Calculated properties

Formula & System & Theory & Remark & Result \\
\hline
mono-H-terminated Si(111), one H per top-layer Si & etch step Cl(g) → Cl (on the site's own Si), with none of the surface's bonds parted (the first reaction of Cl• near the Si-Si back bond of (*Si)3SiCl), surface unit cell of 1.15 nm² & RPBE//r2SCAN+rVV10 & r2SCAN+rVV10 missed its lab check on barriers; a barrierless path may exist; another bond may react more easily; its electronic state is in doubt; semilocal DFT tends to lower or remove radicals' barriers; the etchant has already bound at the start; the saddle covers only part of the step; the saddle may be that of another motion & barrier height for the reverse reaction 0.13 eV \\
a-SiO2 surface with OH coverage of 4.1 nm⁻² & etch step (*O)SiF3 + HCOOH(g) → *OH + SiF3(OCHO)(g) (HCOOH breaking the last Si-O back bond; once the site has reacted with 2 HF), at the Si atom initially coordinated to three F at 1.56, 1.57 and 1.57 Å and one O at 1.60 Å, breaking the 1.60 Å bond, 1.45 nm² supercell & r2SCAN+rVV10 & this method missed its lab check on barriers; a higher saddle may lie on the way; one patch of a glass that a learned potential made; one site of one small amorphous model; the saddle covers only a later part of the step; the saddle covers only part of the step; the surface is metastable, as it has a lower form & E_a,rev (from adsorbed products) 0.11 eV \\